Computed values

We ran GGA-PBEsol on In2CrO6 (I-42m, no. 121) and found that its onset of strong absorption (10 per μm) is 2.631 eV, its reflectance at 589 nm is 23.59 %, its refractive index at 589 nm is 2.889, its extinction coefficient at 589 nm is 0.020 and its refractive index at 193 nm is 2.121.
When In substituting for Pb in PbBiO2F (P21/m) (1 in 6) is calculated with r²SCAN (remark: doubtful: it includes the strain energy of another functional's geometry), the substitution energy is 0.53 eV.
When Sb_{Te} (site 3 of 3) in Hf4S5Te3 (Pm, no. 6) (site fraction 1/6) is calculated with HSEsol, the density of states within about 0.4 eV of the Fermi level is 0.098 states/eV per atom.
We ran r²SCAN on Hg_{Ga} (next to 5 Ga, 1 Sn and 6 Ti) in Ti4Ga5Sn (P4/m, no. 83) (site fraction 1/15) and found that its substitution energy is 1.00 eV.
We ran r²SCAN on Ba2Ca2MnCoN4 (Cm, no. 8) and found that its mean distance from Co to its 3 nearest neighbours is 1.908 Å and its mean distance from Mn to its 3 nearest neighbours is 1.804 Å.
When Pt2AuSn4 (R-3m, no. 166) is calculated with PET-OMat-S (machine-learned potential) (remark: without LO-TO splitting), the highest zone-center phonon is 157 cm-1.
We ran GGA-PBEsol on Tl2Pb2Se3 (C2/m, no. 12) and found that its elastic Debye temperature is 135.0 K and its hole mass (harmonic mean over directions) is 0.184 m_e.
We ran HSE on the (010) surface of Rb2SrSn2Se4 (C2/m) (6.3 Å film) and found that its surface energy is 0.34 J/m2.